Q: What does GGA-PBEsol give for Y2Ni2CGe2 [C2/m] (at 8 GPa)?
A: The volume is 15 Å³/atom.

Task: estimate the r²SCAN result for hexagonal Sn$_{3}$InN$_{2}$ [P6$_{3}$/mmc] (at 16 GPa).
Answer: volume 16 Å³/atom

Q: What does rVV10 give for monoclinic GeMnSe$_{4}$ [C2/m]?
A: The volume is 22 Å³/atom.

Q: What does GGA-PBEsol give for tetragonal ordered Ba$_{0.5}$Sr$_{0.5}$AuSH [P4mm]?
A: The volume is 19 Å³/atom.

Q: What does GGA-PBEsol give for monoclinic Sr$_{2}$Fe$_{2}$BiSbN [Cm]?
A: The volume is 22 Å³/atom.

Q: What does GGA-PBEsol give for tetragonal CrCu$_{5}$P [P4/mmm] (remark: not the ground state)?
A: The volume is 13 Å³/atom.

Q: What does LDA give for tetragonal Nb$_{2}$Co$_{2}$GaBi [I$\bar{4}$2d]?
A: The volume is 16 Å³/atom.

Q: What does MACE-MPA-0 (machine-learned potential) give for orthorhombic Yb$_{2}$AgAuIn$_{4}$ [Amm2] (-1.5% [010] uniaxial strain)?
A: The volume is 24 Å³/atom.